When a 2D sheet of TaS$_2$ (tantalum(IV) sulfide) is calculated with PET-MAD-S 1.6 (machine-learned potential), the lowest optical phonon at the zone centre (negative if imaginary) is 217.3 cm⁻¹.
We ran r²SCAN on orthorhombic InB$_2$AlP$_4$ (Amm2) ([001] axis strained uniaxially by +2%) and found that its lowest optical phonon at the zone centre (negative if imaginary) is 64.58 cm⁻¹.
We ran SevenNet-l3i5 (machine-learned potential) on monoclinic HfSi$_5$Ge$_6$ (C2) and found that its lowest optical phonon at the zone centre (negative if imaginary) is 43.16 cm⁻¹.
We ran SevenNet-0 (machine-learned potential) on monoclinic Zn$_3$Ni$_4$Si$_3$ (Pm) and found that its lowest optical phonon at the zone centre (negative if imaginary) is 65.30 cm⁻¹.
We ran SevenNet-l3i5 (machine-learned potential) on trigonal AgNi$_2$Co$_3$ (P$\bar{3}$m1) and found that its lowest optical phonon at the zone centre (negative if imaginary) is 44.04 cm⁻¹.
We ran PBE+U on rhombohedral ZrPbLa$_2$O$_6$ (R$\bar{3}$) and found that its lowest optical phonon at the zone centre (negative if imaginary) is 72.24 cm⁻¹.
We ran PET-OMat-S (machine-learned potential) on HfSiCSn (P3m1) and found that its lowest optical phonon at the zone centre (negative if imaginary) is 60.68 cm⁻¹.
When Lu2AgTl (Fm-3m) (at 4.5 GPa) is calculated with PET-MAD-S 1.6 (machine-learned potential), the lowest optical phonon at the zone centre (negative if imaginary) is 80.78 cm⁻¹.
When ZrV3Si4 (Pm) is calculated with PET-OMat-S (machine-learned potential), the lowest optical phonon at the zone centre (negative if imaginary) is 169.1 cm⁻¹.
When AgAl (Pmmn) (+1.2% biaxial strain in the (010) plane) is calculated with EAM (force field) (remark: doubtful: it relaxed to a cell whose proportions differ from the given one's by over 8%), the lowest optical phonon at the zone centre (negative if imaginary) is 87.88 cm⁻¹.
We ran rev-vdW-DF2 on trigonal Cd$_2$PI (P3m1) ((0001) in-plane biaxial strain of -2.4%, no out-of-plane cell relaxation) and found that its lowest optical phonon at the zone centre (negative if imaginary) is 24.73 cm⁻¹.
When CsAu3O2 (P-3m1) is calculated with PBE+U, the lowest optical phonon at the zone centre (negative if imaginary) is 20.69 cm⁻¹.